Simulation summary

With DD-PBE0, we obtain for interstitial H in amorphous In-Ga oxide (In:Ga = 1:1) (mean over samples, Fermi level at the conduction band minimum, against ½H2) (remark: a learned potential made the glass; not checked against measurements) a formation energy at the most stable site (charge +1) of -0.78 eV and a formation energy at the most stable site (charge -1, counting only the hydride at -1) of 0.49 eV.
With HISS, we obtain for an O vacancy near the interface of amorphous HfO2 on amorphous Al2O3 (5.0 Å into the amorphous Al2O3 from interface 1, total charge +1, reaction: H in the O vacancy → the vacancy + H on a nearby anion) (remark: one path at one site in one model; the products have a lower arrangement; not checked against measurements) a reverse barrier of 0.14 eV and a reaction energy (final less initial state) of 2.99 eV.
With r²SCAN molecular dynamics, we obtain for the recoil ejection of OH from the surface of amorphous Si2N2O with 1.7 NH2, 3.4 OH and 3.4 NH per nm² (kick along the outward normal to the group OH as a whole, which has 1 O-Si bond to the surface and whose O lies 1.02 Å below the highest atom, 1.18 nm² cell at 0 K, one trajectory after a recoil of 7.624 eV) (remark: a learned potential made the glass) a magnetic moment within the OH's atomic spheres (at 5.84 fs) of 0.00 μB, a magnetic moment within the OH's atomic spheres (at 12.97 fs) of 0.00 μB, a magnetic moment within the OH's atomic spheres (at 20.83 fs) of 0.00 μB, a magnetic moment within the OH's atomic spheres (at 31.49 fs) of 0.52 μB, a magnetic moment within the OH's atomic spheres (at 44.96 fs) of 0.62 μB and a magnetic moment within the OH's atomic spheres (at 62.96 fs) of 0.65 μB.
With r²SCAN+rVV10, we obtain for the etch step HF(g) → F (on 3 Rh) + H (on 3 Rh) (HF breaking its H-F bond) on Rh (111) surface, no adsorbates (surface area of 0.99 nm² per cell) (remark: not checked against measurements; r2SCAN+rVV10's magnetism here may be an artefact) an adsorption energy before reaction (negative if bound) of -0.28 eV and a reaction energy (from the separated reactants to the product) of -0.63 eV.
With DD-r²SCAN, we obtain for an O-site vacancy in C-type Y2O3 (spin state with total moment 0 μB for defect charge +2 and 1 μB for defect charge +1) (remark: such barriers missed their lab check, and real ones can be far lower) a Marcus capture barrier (electron capture at charge +2) of 1.03 eV.
Calculations on the formation of the TiBr2⁺/Cl⁻ ion pair in electron collisions with free TiClBr2 molecules with B2GP-PLYP-D3(BJ)//ωB97X-D3(BJ) (remark: not checked against measurements) yield a thermochemical threshold energy at 0 K of 8.90 eV.
Calculations on HF-adsorbed fluorinated w-ZnO(10-10) (rearranged, with surface F, 6.0 HF/nm²) (surface area of 1.34 nm² per cell) with r²SCAN+rVV10 (remark: a rebuilt layer, which a real surface needn't reach) yield a highest occupied level of the slab's upper half (relative to vacuum) of -7.29 eV and a lowest unoccupied level of the slab's upper half (relative to vacuum) of -5.16 eV.
Calculations on the reaction OH* + CF3COOH → O2CCF3* + H2O (surface group's replacement) on OH-terminated amorphous SiO2 (4.1 OH/nm²) (A = 1.45 nm² per surface cell) with transition-state theory on HSE06-D3(BJ)//r²SCAN+rVV10 (remark: not checked against measurements; one patch of a glass that a learned potential made) yield a log10 of the rate of crossing the barrier in s⁻¹ (from the gas at 1 Torr, per free site, 100 °C) of -3.9, a log10 of the rate of crossing the barrier in s⁻¹ (from the gas at 1 Torr, per free site, 200 °C) of -3.3, a log10 of the rate of crossing the barrier in s⁻¹ (from the gas at 1 Torr, per free site, 300 °C) of -2.9, a log10 of the rate of crossing the barrier in s⁻¹ (from the gas at 1 Torr, per free site, 400 °C) of -2.6, a log10 of the rate constant of crossing the barrier in s⁻¹ (from the adsorbed state, 100 °C) of -3.8 and a log10 of the rate constant of crossing the barrier in s⁻¹ (from the adsorbed state, 200 °C) of -0.6.
Calculations on a regular Si-N bond near the interface of nitrided SiO2 on 4H-SiC(11-20) (0.8 Å into the 4H-SiC from interface 1, total charge 0, reaction: among the atoms of Si-N + H2O, a step that breaks Si-O and O-H and forms Si-O, Si-O and N-H) with r²SCAN + harmonic transition-state theory (remark: one path at one site in one model; a more direct path may be much lower; only H's modes are counted; no tunnelling; not checked against measurements) yield a kinetic isotope effect on the forward rate, hydrogen over deuterium (at 125 °C) of 3.5, a kinetic isotope effect on the forward rate, hydrogen over deuterium (at 400 °C) of 2.3, a kinetic isotope effect on the reverse rate, hydrogen over deuterium (at 125 °C) of 3.1 and a kinetic isotope effect on the reverse rate, hydrogen over deuterium (at 400 °C) of 2.1.
Calculations on an O atom (neighbours Zn at 1.96 Å (which has 4 O), Zn at 1.98 Å (4 O), In at 2.05 Å (4 O); 2.93 Å from the defect) at an O vacancy (charge +2; the missing O was bonded to 1 In and 2 Zn; nearest metals Zn at 1.9 Å, Zn at 2.3 Å, In at 2.4 Å, Zn at 3.3 Å and In at 3.3 Å) in InGaZnO4 (amorphous, quench rate = 270 K/ps) with r²SCAN with a full core hole (remark: such values missed their lab check; a learned potential made the glass) yield a shift of the onset of the O K-edge absorption (relative to the same atom without the defect) of -1.16 eV and a shift of the centroid of the O K-edge absorption (relative to the same atom without the defect) of 0.12 eV.
With RPBE ΔSCF on r²SCAN+rVV10 geometries, we obtain for an F atom (bonded to C) of intact adsorbed CF on p(2×2)-O/Ir(111) (0.25 ML, fcc hollow) (at a coverage of 0.98/nm²) (remark: not checked against measurements; at best metastable, as a reacted form is lower; a bond of the surface opens) a core-level F 1s binding-energy shift (relative to F bonded to H in gaseous HF, after adding the adsorbate-free surface's work function) of -2.79 eV.
Calculations on the surface reaction CH2CC* → CHCC* + H* on the Ni-terminated δ-Ni2Si(100) surface (axes b < a < c) with r²SCAN+rVV10//rev-vdW-DF2 (remark: not checked against measurements) yield a reaction energy (each species adsorbed separately) of 0.33 eV.
With HISS, we obtain for a Si dangling bond (backed by three Si) near the interface of Al2O3/SiO2 on Si(001) (0.5 Å into the Si from interface 1, the upper (001) face of Si against SiO2) (remark: one site in one model; one charge is only metastable; the same calculation in HSE06 failed its lab check) a transition level above valence band of Si (+1/0) of -0.07 eV.
Calculations on an In atom (bonded to 5 O at 2.12 to 2.34 Å) in amorphous InGaO_x (In/Ga = 3/1) (melt-quench model no. 3, without defects) with r²SCAN (remark: such values missed their lab check, which had only other elements; a learned potential made the glass) yield a quadrupole coupling C_Q of ¹¹⁵In of -177 MHz and a field-gradient asymmetry η of 0.29.
Calculations on the formation of the TeBr2⁺/Br⁻ ion pair in electron collisions with free TeBr3 molecules with ωB97M-V//ωB97X-D3(BJ) (remark: not checked against measurements) yield a thermochemical threshold energy at 0 K of 6.30 eV.
Calculations on gaseous MoCl2(CO)3⁺ (doublet, cation of: tricarbonyldichloromolybdenum) with PBE0-D3(BJ)//ωB97X-D3(BJ) yield an electronic energy of the quartet relative to the doublet of 0.40 eV.
Calculations on gaseous Pt(PF3)3 (name: tris(trifluorophosphine)platinum) with PBE0-D3(BJ)//ωB97X-D3(BJ) (remark: not checked against measurements) yield a vertical ionization energy of 9.56 eV, an adiabatic ionization energy of 8.33 eV, a vertical electron affinity of 1.32 eV, an adiabatic electron affinity of 1.75 eV and an anion vertical detachment energy of 2.11 eV.
Calculations on AlB2-type VB2 (single-crystalline, (11-20) top surface, I ∥ [0001], specularity parameter p = 0 at all surfaces) with r²SCAN + a Boltzmann size-effect model (remark: not checked against measurements; its bulk resistivity comes from a calculation that missed its lab check) yield a square-wire resistivity at 295 K (5 nm wide) of 18.1 μΩ cm, a square-wire resistivity at 295 K (10 nm wide) of 12.1 μΩ cm and a square-wire resistivity at 295 K (20 nm wide) of 9.11 μΩ cm.
Calculations on fluorine substituting for oxygen in amorphous indium gallium zinc oxide (In:Ga:Zn = 2:1:1) (at an O site with original Zn–O bonds of 1.99 and 2.02 Å and In–O bonds of 2.15 and 2.17 Å, EF at the CBM, referenced to ½F2 and ½O2) with r²SCAN (remark: a learned potential made the glass; not checked against measurements; one site in one model; in a larger cell the conduction band may take its electrons; includes a lasting rearrangement of the glass) yield a formation energy (charge -1) of -0.12 eV.
With PBEsol, we obtain for polar o-ZrO2 co-doped with cation-site Ga (12.5%) and anion-site F (6.25%) (stress-free, one Zr28Ga4O60F4 SQS, monodomain, 1 = long axis, 3 = polarization direction with fluorite as the nonpolar reference) (remark: not checked against measurements; uncertain, as one strain is very soft; functionals disagree widely) a piezoelectric constant d33 of -0.9 pm/V.
With optB88-vdW//rev-vdW-DF2, we obtain for SiIN(C(CH3)(NCH3))(CH3) adsorbed on Si-terminated CoSi2(111) (remark: the same calculation in rev-vdW-DF2 missed its lab check) a formation energy (against CH4(g), NH3(g), SiH4(g), HI(g) and H2(g)) of 1.21 eV.
Calculations on an O atom (bonded to 2 In and 2 Zn at 1.97 to 2.27 Å) in amorphous InZnO_x (In/Zn = 2/1) (melt-quench model no. 1, without defects) with LAK on r²SCAN geometries (remark: such values missed their lab check; a learned potential made the glass) yield a quadrupole coupling C_Q of ¹⁷O of 2.21 MHz.
With r²SCAN+rVV10, we obtain for the reaction C=C + H2O → C(OH)-CH of one molecule with one C=C bond in hydrogenated amorphous carbon (a-C:H) with 36% H (modelled as C96H54) (mean over 3 typical bonds) (remark: barely checked against measurements; the glass is a bond-switching model; probably about 0.2 eV too low, to judge by coupled cluster on molecules) a transition-state energy (relative to the free gas and the empty glass) of 2.56 eV and an activation barrier (from the molecule's lowest state beside the bond) of 2.53 eV.
Calculations on the reaction [C3H4F3S]* + MoCl5 → Cl* + [C3H4F3S]MoCl4 at a full inhibitor layer of CF3C2H4SH (bound by CF3C2H4SH + NH2* → C3H4SF3* + NH3; 3.4 per nm²) on a-Si3N4 with an areal density of 4.3 per nm² for NH2 and 4.3 per nm² for NH (A = 1.16 nm² per cell) with rev-vdW-DF2//r²SCAN+rVV10 (remark: not checked against measurements; its edge-sharing tetrahedra may be unusually reactive; one patch of a glass that a learned potential made; the separated products may be too high; the slab has a lower form) yield a reaction energy (from the separated reactants to the separated products) of -0.37 eV.